Computed values

## clean In2O3(111) slab with the bixbyite structure, ligand transfer O* + Hacac → O-H* + acac*, which hands acac to a top In atom (originally bonded to 5 O), A = 1.78 nm² per surface cell
ωB97M-V//r²SCAN+rVV10 results
remark: not checked against measurements
activation energy from the adsorbed state: 0.32 eV
transition-state energy relative to the separated reactants: -1.24 eV
Eb,rev: 0.78 eV
Ea,overall (largest rise from any state to a later one): 0.32 eV

## neutral Zn atom interacting with a neutral Cd atom in vacuum, collision treated classically, repulsive wall only, lowest state found, as a function of relative translational energy
scalar-relativistic MP2 results
remark: not checked against measurements
diffusion cross section at 100 eV: 4.44 Å²